First-principles data

crystal, case, functional, remark, thermodynamic transition level ε(0/-1) relative to the valence band maximum of amorphous Si3N4 [eV]
an N vacancy near the interface of SiO2 on Si3N4, 0.7 Å into the amorphous Si3N4 from interface 1, DFT-HSE06, one site in one model; a metastable level; this method missed its lab check, 2.78